DFT (r2SCAN) gives SrEuH2Br2 [P4mm, #99] a computed energy gap of 0.96 eV.
hybrid DFT (HSE06) predicts that Li7AsN4 [P4_2/nmc, #137] has a computed energy gap of 4.10 eV.